DFT results

[r2SCAN] Ba2SrSn2Sb4 in C2/m, silicon replacing antimony (7-fold site), 1 in every 16 substituted: density of states within about 0.4 eV of the Fermi level = 0.238 states/eV per atom